[mBEEF] Sn2Al2O7 [C2/c, No. 15] (remark: doubtful: it includes the strain energy of another functional's geometry): E_form = -2.41 eV/atom
[SevenNet-l3i5 (machine-learned potential)] InCaNO [Pca21, No. 29]: E_form = -1.30 eV/atom
[r²SCAN+rVV10] Ti3S4Te2 [P-3m1, No. 164]: E_form = -1.34 eV/atom
[rMS-RPBEl] Mg2Hg6S5Se3 [P3m1] (remark: doubtful: it includes the strain energy of another functional's geometry): E_form = -0.40 eV/atom
[HSE06] CdNiAu4 [P4/mmm, No. 123] (remark: doubtful: it includes the strain energy of another functional's geometry): E_form = 0.00 eV/atom
[PBEsol] Al3Se2 [R-3m]: E_form = -0.31 eV/atom
[PBEsol] CoHf6Se2 [P-62m, No. 189]: E_form = -0.68 eV/atom
[r²SCAN+rVV10] Al3B5N5Sb3 [P3m1, No. 156]: E_form = 0.13 eV/atom
[r2SCAN] ZnAg2Sm [R-3m, No. 166]: E_form = -0.18 eV/atom
[MACE-MPA-0 (machine-learned potential)] Ag4Zn2Sn2SOTe6 [Cm]: E_form = -0.33 eV/atom
[MACE-MPA-0 (machine-learned potential)] Ag7Co [I4/mmm, No. 139]: E_form = 0.18 eV/atom
[r2SCAN] Sr5Pt4 [C2/m]: E_form = -0.82 eV/atom
[r2SCAN] PbBi2ZrO6 [R3]: E_form = -1.95 eV/atom
[PET-MAD-S 1.6 (machine-learned potential)] Zn2MgPbTe4 [P3m1, No. 156]: E_form = -0.60 eV/atom
[r²SCAN+D3(BJ)] Hf2SnS5Te [P3m1]: E_form = -1.29 eV/atom
[r2SCAN] Ga4In3Sb3As4 [R3m, No. 160]: E_form = -0.30 eV/atom
[LDA] TiPt2Ni [I4/mmm]: E_form = -0.80 eV/atom
[PBEsol] Al2Cu2GeO6 [C2/m, No. 12]: E_form = -1.94 eV/atom
[MACE-MPA-0 (machine-learned potential)] Au3NbTe4 [P-42m]: E_form = -0.14 eV/atom
[LDA] AgAuTi [I4mm, No. 107]: E_form = -0.28 eV/atom
[r²SCAN-L] Ta4WMo3 [Fmmm] (remark: doubtful: it includes the strain energy of another functional's geometry): E_form = -0.16 eV/atom
[PBEsol] Al5In2As4Sb3 [R3m, No. 160]: E_form = -0.21 eV/atom
[LDA] GeGaBiSe [P3m1]: E_form = -0.15 eV/atom
[LDA] ZnBa2F6 [I4/mmm, No. 139]: E_form = -3.57 eV/atom